DFT results

PBEsol predicts that Ti₄MoAl₃ in #8 ((100) biaxial strain, ε = -2%) has an atomic volume of 15.5 Å³/atom.